Q: What does HISS give for a vanadium interstitial in diamond cubic Si (Fd-3m, cubic) (net spin 3 μB at charge +2 and 4 μB at charge +1) (remark: this level is far from its measurements; such values missed their lab check)?
A: The photon energy of vertical emission on electron capture at charge +2, if radiative is 0.78 eV, the E_opt (vertical), electron photoionization to the conduction band from charge +1 is 0.81 eV, the Eem^vert (h⁺ capture, initial q = +1) is 0.61 eV and the vertical optical transition energy for hole ionization at q = +2 is 0.64 eV.

Task: estimate the hybrid DFT (HSE06) result for an Ir interstitial (Ir_i) in beta-Si3N4 (P63/m, hexagonal) (net spin 1 μB at charge +2 and 2 μB at charge +1) (remark: a lower electronic state was found; such energies were too low in their lab check).
Answer: photon energy of vertical emission on electron capture at charge +2, if radiative 3.10 eV, E_opt (vertical), electron photoionization to the conduction band from charge +1 5.34 eV, Eem^vert (h⁺ capture, initial q = +1) 0.43 eV and vertical optical transition energy for hole ionization at q = +2 2.67 eV

Task: estimate the DFT (r2SCAN) result for Te on O's site in monoclinic HfO2 (P21/c) (on the O site with 4 Hf neighbours at a mean 2.20 Å, net spin 0 μB at charge +4 and 1 μB at charge +3) (remark: it has rearranged away from the named sites; one charge is never the lowest (negative U); an unsure charge correction; the host also self-traps holes; such energies were too low in their lab check).
Answer: Eem^vert (h⁺ capture, initial q = +3) 0.61 eV and vertical optical transition energy for hole ionization at q = +4 3.45 eV

Task: estimate the DFT (r2SCAN) result for Ir substituting for Al (IrAl) in sapphire (Al2O3) (net spin 3 μB at charge +3 and 2 μB at charge +2) (remark: one charge would lose its carrier to a band; such energies were too low in their lab check).
Answer: photon energy of vertical emission on electron capture at charge +3, if radiative 6.51 eV and vertical optical transition energy for hole ionization at q = +3 0.64 eV

Q: What does DFT (r2SCAN) give for Ni substituting for Ga (NiGa) in β-Ga2O3 (C2/m, monoclinic) (on the Ga site with 6 O neighbours at a mean 2.00 Å, net spin 1 μB at charge 0 and 2 μB at charge -1) (remark: the host also self-traps holes; such energies were too low in their lab check)?
A: The Eem^vert (h⁺ capture, initial q = -1) is 0.49 eV and the vertical optical transition energy for hole ionization at q = 0 is 2.40 eV.

Q: What does DD-r²SCAN give for the vacancy-vacancy pair (VGa–VN) in wurtzite GaN (P63mc, hexagonal) (net spin 1 μB at charge -1 and 0 μB at charge -2) (remark: such values missed their lab check)?
A: The photon energy of vertical emission on electron capture at charge -1, if radiative is 0.91 eV, the E_opt (vertical), electron photoionization to the conduction band from charge -2 is 2.18 eV, the Eem^vert (h⁺ capture, initial q = -2) is 1.51 eV and the vertical optical transition energy for hole ionization at q = -1 is 2.78 eV.

Task: estimate the HISS result for Ru substituting for Al (RuAl) in w-AlN (net spin 2 μB at charge -1 and 3 μB at charge -2) (remark: the spin is unsure; a lower electronic state was found; such values missed their lab check).
Answer: photon energy of vertical emission on electron capture at charge -1, if radiative 0.76 eV, E_opt (vertical), electron photoionization to the conduction band from charge -2 2.96 eV, Eem^vert (h⁺ capture, initial q = -2) 3.65 eV and vertical optical transition energy for hole ionization at q = -1 5.86 eV

Task: estimate the DFT (r2SCAN) result for Ag on Si's site in 4H-SiC (P63mc) (on the hexagonal site of Si, net spin 3 μB at charge 0 and 2 μB at charge -1) (remark: the spin is unsure; such energies were too low in their lab check).
Answer: photon energy of vertical emission on electron capture at charge 0, if radiative 1.19 eV, E_opt (vertical), electron photoionization to the conduction band from charge -1 1.68 eV, Eem^vert (h⁺ capture, initial q = -1) 0.93 eV and vertical optical transition energy for hole ionization at q = 0 1.42 eV

Task: estimate the DD-r²SCAN result for the B-H pair (B_Si–H_i) in low quartz (SiO2) (net spin 1 μB at charge -1 and 0 μB at charge -2) (remark: one charge is never the lowest (negative U); it has rearranged away from the named sites; the pair isn't bound at some charges; such values missed their lab check).
Answer: photon energy of vertical emission on electron capture at charge -1, if radiative 0.26 eV, E_opt (vertical), electron photoionization to the conduction band from charge -2 6.10 eV, Eem^vert (h⁺ capture, initial q = -2) 4.48 eV and vertical optical transition energy for hole ionization at q = -1 10.32 eV

Task: estimate the DD-r²SCAN result for Te substituting for O (TeO) in monoclinic ZrO2 (on the O site with 3 Zr neighbours at a mean 2.09 Å, net spin 0 μB at charge +2 and 1 μB at charge +1, in a metastable form at charge +1) (remark: it has rearranged away from the named sites; one charge is never the lowest (negative U); such values missed their lab check).
Answer: photon energy of vertical emission on electron capture at charge +2, if radiative 0.74 eV and E_opt (vertical), electron photoionization to the conduction band from charge +1 3.98 eV